compound & space group & case & functional & remark & result \\
\hline
SnGe5 & C2/m & - & PBE & - & formation energy per atom 0.03 eV per atom \\
CsCl-type CsH & Pm-3m & (110) surface, 16.3 Å film & r²SCAN & doubtful: it includes the strain energy of another functional's geometry & specific surface energy 0.20 J/m2 \\